Calculated properties

| Compound | Space group | Case | Method | Remark | Result |
|---|---|---|---|---|---|
| a-In–Ga–Zn–O with cation ratio In:Ga:Zn = 5:1:3 | - | O atom (bonded to 1 In and 3 Zn; to 2 In and 2 Zn without the defect; 3.30 Å from the defect) at an O vacancy with one H 2.5 Å away (charge -1; as H on metal; the missing O was bonded to 2 In, 1 Ga and 1 Zn; the metals nearest to the vacant site are In at 1.8 Å, In at 1.9 Å, In at 2.7 Å, In at 3.3 Å and Ga at 3.6 Å) | LAK on r2SCAN geometries | such values missed their lab check; a learned potential made the glass; it may ionize in a larger cell; metals trap two of the electrons, and in HSE06 such forms are almost never as stable as charge +1 | ¹⁷O QCC (C_Q) -2.13 MHz |
| clean GaP(001)-2×4 with mixed dimers | - | reaction Sb(CH3)3(g) → Sb(CH3)2* + CH3* (dissociative adsorption; Sb(CH3)2 goes to the P atom and CH3 to the Ga atom) at the two atoms of one dimer (bare Ga and bare P), 2.36 nm² cell | r2SCAN+rVV10 | - | ΔZPE (adsorbed reactants → transition state) -0.05 eV; vibrational zero-point contribution to the saddle-point energy relative to the reactants at infinite separation -0.03 eV; zero-point correction to the adsorption energy of the unreacted molecule 0.02 eV; ZPE(product) − ZPE(separated reactants) 0.01 eV |
| reaction NiCp(NO)* → Ni(Cp)* + NO* on Si-terminated NiSi2(111) precovered with 15.6 Ni per nm² | - | 1.15 nm² cell | r2SCAN+rVV10//rev-vdW-DF2 | the same calculation in rev-vdW-DF2 missed its lab check on clean surfaces' barriers | energy barrier for the surface reaction from the adsorbed initial state 0.97 eV; apparent activation barrier, referenced to the gas-phase reactant -2.05 eV |
| interstitial In in amorphous La₂Si₂O₇ | - | charge 0, mean over cells' lowest sites | HSE06 on r2SCAN geometries | not checked against measurements; a learned potential made the glass | solution energy referenced to the isolated In atom 0.18 eV |
| a-In–Ga–Zn–O with cation ratio In:Ga:Zn = 1:4:1 | - | O atom (bonded to 1 In and 2 Ga; 2.61 Å from the defect) at interstitial H (charge -1; as H on metal; nearest metals Zn at 1.7 Å, In at 1.8 Å, Ga at 2.8 Å, Ga at 2.9 Å and Ga at 3.4 Å) | r²SCAN | such values missed their lab check; a learned potential made the glass; usually not the lowest form at this charge | ¹⁷O QCC (C_Q) 4.53 MHz; η (EFG) 0.17 |
| bixbyite In2O3 | Ia-3 | Ga on In's site next to Mg on In's site, charge 0, spin 1/2, on the In site with 6 O at a mean 2.18 Å and the In site with 6 O at a mean 2.19 Å, about C1 symmetry, nucleus: Mg with 6 O at 2.09 to 2.19 Å, part of the defect, 2.15 Å from the atom with the most spin | DD-PBE0 on HSE06 geometries | a lower, rearranged state exists; the isotropic part lacks core polarization | isotropic hyperfine constant a(²⁵Mg) 3.58 MHz; axial component b of the ²⁵Mg hyperfine tensor (A∥ = A_iso + 2b) -0.23 MHz |
| single Ru-for-Si substitution 0.7 Å under the mixed Si–Ti termination of TiSi(210) | - | axes b < c < a | RPBE on rescaled rev-vdW-DF2 geometries | the same calculation in rev-vdW-DF2 missed its lab check on pure metals | substitution energy E_sub (Ru on the Si site, elemental solid reference states) 1.24 eV; solute segregation energy (zero at the corresponding site 5.0 Å deep, negative where this site is more stable) -0.18 eV |
| amorphous Si₄₀O₄₀N₁₈C₁₀H₁₄ cell representing SiOCN with 11 at.% H | - | reaction Si-N + HBr → Si-Br + H-N of one molecule with one Si-N bond, at one 1.75 Å bond picked for a low transition state and for a low product, with the attacked Si bonded to 2 O and 2 N, and the leaving N to 3 Si at angles of 125° and 126° to the bond | PBE0-D3(BJ) on r2SCAN+rVV10 geometries | the same calculation in r2SCAN+rVV10 missed its lab check on reaction energies; the glass is a bond-switching model | energy change on reaction, starting from the free gas and the gas-free glass (negative when favoured) -1.03 eV |
| clean Ge(001)-2×1 | - | reaction InCl3(g) → InCl2* + Cl* (dissociative adsorption; the two halves go to neighbouring atoms of two dimers in one row) at whichever two nearby dimer atoms give the lowest path (bare Ge and bare Ge), 2.56 nm² cell | RPBE//r2SCAN+rVV10 | not checked against measurements; a state with two lone dangling bonds may have a lower, spin-polarized form; other bonds change too | overall reaction energy, from the separated reactants to the product -1.50 eV |
| CHCHN on Al-terminated Ni₂Al₃(101̄1) | - | - | RPBE//rev-vdW-DF2 | the same calculation in rev-vdW-DF2 missed its lab check | formation energy relative to CH₄(g), NH₃(g) and H₂(g) 2.37 eV |
| diffusion of the interstitial H along the Σ5 (210)[001] symmetric tilt grain boundary in diamond-cubic Si | - | charge -1 | r²SCAN | not checked against measurements; no finite-size charge correction; a filled level lies in the conduction band, so the defect's own charge may not be the cell's | migration activation energy Ea,m parallel to [12̄0] 0.99 eV; lowest activation energy for migration along the boundary minus that in the bulk 0.33 eV |
| Nb at an Ni site in a-Ni₅₅W₄₅ | - | mean over sites | r²SCAN | not checked against measurements; a learned potential made the glass | E_f of the substitutional defect relative to bulk Nb and bulk Ni 0.44 eV |